DFT results

r²SCAN+rVV10 predicts that TaF5 on Si(111) whose top Si atoms each carry one H (coverage 0.87 per nm², intact) has a shortest bond from adsorbate Ta to surface H of 2.10 Å and a largest change in Ta-F bond length on adsorption of 0.037 Å.